| compound | case | method | shortest Ru–O bond length, q = +3 [angstrom] | shortest Ru–O bond length, q = +2 [angstrom] | shortest Ru–O bond length, q = +1 [angstrom] | shortest Ru–O bond length, q = 0 [angstrom] |
|---|---|---|---|---|---|---|
| bixbyite scandia | interstitial Ru atom (Ruᵢ) | r2SCAN meta-GGA | 2.06 | 2.11 | 2.13 | 2.12 |